Computed values

Calculations on Fe6AlGe (iron aluminum germanide) [No. 123] with PET-OMat-S (machine-learned potential) yield a lowest optical-branch frequency at the BZ center (negative for an imaginary mode) of 150.2 1/cm.